Simulation summary

Formula, Symmetry, Theory, Bulk modulus B [GPa]
TaFe2, P63/mmc, r2SCAN, 194
triclinic FO2V, "P1, No. 1", r2SCAN, 31
monoclinic CuF7Hg, "C2/c, No. 15", r2SCAN, 18
CoSb2S2O4F12, P-1, r2SCAN+U+rVV10, 18